{"compound": "Zr2CuN2S2", "space_group": "R3m, No. 160", "method": "r2SCAN meta-GGA", "incompressibility [GPa]": 130}
{"compound": "SiC", "space_group": "Pmc21", "experiment": "SiC (β, F-43m): bulk modulus = 220 GPa", "method": "r2SCAN meta-GGA", "incompressibility [GPa]": 223}
{"compound": "Fe3Ir2Ga", "space_group": "Immm", "method": "r2SCAN meta-GGA", "incompressibility [GPa]": 215}
{"compound": "Au5AgCu6", "space_group": "C2/m, No. 12", "method": "r2SCAN meta-GGA", "incompressibility [GPa]": 152}